Simulation summary

crystal, functional, remark, result
amorphous Al87Ba13 oxide, r²SCAN, a learned potential made the glass, static dielectric constant 9.66
a-Sn0.5Si0.3Hf0.14In0.06O1.97, r²SCAN+rVV10, a learned potential made the glass, mass density 5.554 g cm⁻³; Young's modulus (Y) 98.4 GPa; mean cation coordination number 5.24; mean bond length 1.973 Å; energy of formation from the elements -2.34 eV/atom
a-Hf0.48Si0.25Zr0.17Al0.1O1.95, r²SCAN with HSE06's shift, a learned potential made the glass, calculated Tauc-plot optical bandgap 5.59 eV; n at 633 nm 1.906
amorphous Hf67Sr33 oxide, r²SCAN+rVV10, a learned potential made the glass, mass density 7.688 g cm⁻³; Young's modulus (Y) 106 GPa; mean cation coordination number 6.31; mean bond length 2.269 Å; energy of formation from the elements -3.62 eV/atom
a-Ge0.3Se0.29S0.41, r²SCAN with HSE06's shift, "a learned potential made the glass; this method failed a lab check: Tauc gap, between like materials", calculated Tauc-plot optical bandgap 2.07 eV
amorphous Si51B49 oxynitride with 32% N, r²SCAN with HSE06's shift, a learned potential made the glass, calculated Tauc-plot optical bandgap 5.07 eV; n at 633 nm 1.626
a-Ge0.05As0.08Se0.87, r²SCAN+rVV10, a learned potential made the glass, mass density 4.210 g cm⁻³; Young's modulus (Y) 11.3 GPa; average number of nearest neighbors per atom 2.18; mean bond length 2.377 Å; energy of formation from the elements 0.0279 eV/atom
amorphous Sn71Si29 oxide, r²SCAN+rVV10, a learned potential made the glass, mass density 5.213 g cm⁻³; Young's modulus (Y) 95.8 GPa; mean cation coordination number 5.19; mean bond length 1.960 Å; energy of formation from the elements -2.04 eV/atom
a-Ge0.26Te0.14Se0.6, r²SCAN, a learned potential made the glass, static dielectric constant 10.1
"a-SiBaOxNy (Si:Ba = 60:40, O:N = 64:36)", r²SCAN with HSE06's shift, a learned potential made the glass, calculated Tauc-plot optical bandgap 4.25 eV; n at 633 nm 1.803
"a-HfAlOxNy (Hf:Al = 51:49, O:N = 66:34)", r²SCAN with HSE06's shift, a learned potential made the glass, calculated Tauc-plot optical bandgap 3.78 eV; n at 633 nm 2.140
amorphous Co0.55Zr0.2B0.06P0.19 alloy, r²SCAN, a learned potential made the glass, mass density 7.369 g cm⁻³; average number of nearest neighbors per atom 11.4; mean bond length 2.597 Å; energy of formation from the elements -0.383 eV/atom